MgGa2, film, in (0001) orientation,, about 10 Å thick, with In for the outermost Ga; PBEsol; mean NN distance: 2.767 Å; thickness d from the bottommost to the topmost atom: 10.42 Å; nearest-neighbour separation between a substitutional atom and the host film: 3.075 Å